Calculated properties

- monoclinic ordered Sn0.25Si0.75O2 [P2, no. 3]: PBE+D3 (remark: doubtful: it includes the strain energy of another functional's geometry) E_f -2.21 eV/atom
- (001)-oriented orthorhombic ZrSi2 surface [Fddd, no. 70], 8.9 Å thin film: PBE (remark: doubtful: it includes the strain energy of another functional's geometry) surface formation energy 1.68 J/m²
- tetragonal CrNbO4 [I41md, no. 109]: PBE net magnetization 0.50 Bohr magnetons per atom
- (010)-oriented orthorhombic ordered Hf0.5Zr0.5O2 surface [Pmmn, no. 59], 3.6 Å thin film: HSE06@PBE calculated minimum direct energy gap 5.591 eV
- InBAs2 [R3m], (11-20) surface, 7.6 Å film: PBEsol avg. NN distance r_NN 2.192 Å, slab thickness between the outermost nuclei 6.867 Å, shortest interatomic contact 2.032 Å
- trigonal YLuO3 [P-3m1, no. 164]: PBE mean atomic volume 13.2 A^3/atom
- monoclinic Mg4ZrSnO8 [P2/m, no. 10], Bi replacing Mg (Bi(Mg)) (site 2 of 2), dopant: Bi, 25%: PBEsol (remark: doubtful) net magnetic moment of the simulation cell (spin only) 0.151 μ_B, largest local spin magnetic moment μ_spin 0.073 μ_B
- trigonal Cd2HgZn3Se3Te3 [P31m, no. 157]: PBE+U (remark: doubtful: it includes the strain energy of another functional's geometry) energy of mixing ΔE_mix (reference states: HgZnSeTe and CdZnSeTe, both in space group P3m1) 0.360 meV per atom